According to hybrid DFT (HSE06), monoclinic NbBr<sub>2</sub> (C2/m) has a computed bandgap energy of 1.3 eV.

At the DD-r2SCANH with spin-orbit coupling level, chalcopyrite AlAgSe<sub>2</sub> shows a computed bandgap energy of 2.8 eV. Experimentally, it has a band gap of 2.55 eV (chalcopyrite).

At the an optimally tuned hybrid with spin-orbit coupling level, Mg2GeO4 (Pnma) shows a computed bandgap energy of 7.0 eV. Measurements on Mg2GeO4 (spinel, Fd-3m) find an optical gap of 5.1 eV (film, spectroscopic ellipsometry).

At the r2SCAN+rVV10 level, orthorhombic TlPd<sub>2</sub>Te (Pmma) shows a computed bandgap energy of 0.0 eV.

According to hybrid DFT (HSE06), orthorhombic AcLa<sub>3</sub>O<sub>4</sub>Cl<sub>4</sub> (Pmm2) has a computed bandgap energy of 5.7 eV.

According to DFT (r2SCAN), orthorhombic SnSrO<sub>3</sub> (Pnma) has a computed bandgap energy of 2.6 eV. In experiments on it, the optical gap is 4.06 eV (perovskite).

At the GW (G0W0 from r2SCAN) level, rhombohedral ScYN<sub>2</sub> (R-3m) (start: r²SCAN) shows a computed bandgap energy of 1.0 eV.

According to hybrid DFT (HSE06), cubic Ta<sub>2</sub>Ca<sub>2</sub>O<sub>7</sub> (Fd-3m) has a computed bandgap energy of 3.9 eV.